## rhombohedral ScI3 [R-3, rhombohedral], missing iodine atom (v(I))
r2SCAN+rVV10 with HSE06 band edges results
free-to-bound emission linewidth at room temperature (hole capture in charge state 0): 0.35 eV

## clinoenstatite (MgSiO3), phosphorus-for-silicon substitution (P(Si)), on the 4e position, fractional coordinates 0.05, 0.16, 0.82
DD-RSH-CAM results
ε(+/-) − Ev: 6.89 eV
Ec − ε(+/-): 2.42 eV

## GdxY1−xAlO3 (x = 0.75) [Pnma, orthorhombic], random solid solution
r²SCAN results
formation energy from the elements: -3.6 eV per atom

## CrB-type SrGe, (110) facet, Sr-terminated, with Ge beneath
r²SCAN results
azimuthally averaged tensile surface stress: 0.9 N/m

## ordered zinc-blende SiGe, interstitial fluorine diffusion, q = +1
RPA+ on r2SCAN's orbitals results
remark: At the lowest form or the saddle a carrier is only weakly bound, and spreads over much of the supercell; r2SCAN's gap at that k-point is only 0.36 eV in one structure, and the RPA is unsure at small gaps; not checked against measurements
energy barrier for migration in three dimensions: 1.22 eV

## tetragonal RuGa3 [P42/mnm, tetragonal], interstitial hydrogen atom (H(i))
r2SCAN with HSE06 band edges results
ε(+/-) − Ev: 0.64 eV
Ec − ε(+/-): 0.16 eV

## monoclinic Sn(SO3)2 [P21/c, monoclinic], gallium-for-tin substitution (Ga(Sn))
r2SCAN with HSE06 band edges results
remark: further charges may be stable
ε(0/-) − Ev: 1.91 eV
Ec − ε(0/-): 2.47 eV

## wurtzite GaN [P63mc, hexagonal], complex of a lithium-for-gallium substitution and an interstitial fluorine atom (Li(Ga)–F(i))
HSE results
remark: Li_Ga–F_i can rearrange into a lower defect; shallow levels aren't counted
lowest stable net charge: -3 e

## monoclinic HfO2 [P21/c, monoclinic], complex of a magnesium-for-hafnium substitution and a titanium-for-hafnium substitution (Mg(Hf)–Ti(Hf))
PBE0 results
remark: Mg_Hf–Ti_Hf(-4) may not be converged
binding energy Eb ((Mg(Hf)–Ti(Hf)) (q = -4) from Mg(Hf) (q = -2) + Ti(Hf) (q = -2), energy released on pairing): -0.69 eV

## tetragonal ZrO2, interstitial boron diffusion, q = +3
r²SCAN results
remark: With this defect the whole of the smaller supercell can distort from the tetragonal structure, and fall in r2SCAN by 0.2 eV; this method missed its lab check
migration energy barrier Em within the (0 0 1) plane: 1.14 eV

## defect chalcopyrite ZnGa2S4, (110) facet, terminated by half a layer of GaS2, with ZnGaS2 beneath, from the bulk band edges
HSE results
EA: 3.9 eV

## orthorhombic CH10AlFN2O6P2 [Cmcm, orthorhombic], sulfur-for-fluorine substitution (S(F)), host decomposition products as atomic reservoirs
r2SCAN+rVV10 with HSE06 band edges results
energy of defect formation with the Fermi level at the gap centre: 3.23 eV

## w-BN [P63mc], Be on B's site
r2SCAN with HSE06 band edges results
remark: further charges may be stable
number of unpaired electrons per defect of charge 0: 1
number of unpaired electrons per defect of charge -1: 0.00

## Na2PtSe2 [Cmc21], Pt on Na's site, site 4a at 0 0.06 0
r2SCAN with HSE06 band edges results
ε(+/0) − Ev: 0.60 eV
Ec − ε(+/0): 1.23 eV
ε(0/-) − Ev: 1.24 eV
Ec − ε(0/-): 0.59 eV

## Bi2O2Te0.375Se0.625 [I4/mmm, tetragonal], random solid solution
HSE results
calculated band gap bowing parameter: -0.19 eV

## tetragonal Mn2TiO4 [P4322, tetragonal], (110) facet, terminated by half a layer of Mn, with O beneath
r2SCAN+U results
magnetic moment within the atomic spheres of the uppermost Mn atoms: 3.93 Bohr magnetons